Crystal & Symmetry & Method & Remark & ΔH$_{mix}$ relative to WMoGeSi$_{3}$ (Pm) and WNbGeSi$_{3}$ (Pm) [meV/atom] \\
\hline
W$_{2}$NbMoGe$_{2}$Si$_{6}$ & Pm, #6 & PBE & doubtful: it includes the strain energy of another functional's geometry & 2.796 \\